Simulation summary

r2SCAN+rVV10 run on bare TiN(100), tris(cyclopentadienyl)lanthanum adsorbed, 1.16 nm² cell finished: shortest La–N distance between the molecule and the surface (La in the molecule, N in the surface) = 3.14 Å, net Bader charge on the adsorbed molecule = -0.12 e